{"formula": "aqueous species CuF3(OH)²⁻", "case": "square planar, doublet", "xc": "B3LYP-D4/C-PCM with no outer waters", "shortest bond length from Cu to F [Å]": 1.930, "longest bond length from Cu to F [Å]": 1.941, "bond length from Cu to hydroxide [Å]": 1.927}